Computed values

DFT (LDA) run on hexagonal rhenium diboride, uniaxially strained by -1% along [1-100] finished: average DOS within approximately ±0.2 eV of the Fermi level = 0.215 states/eV per atom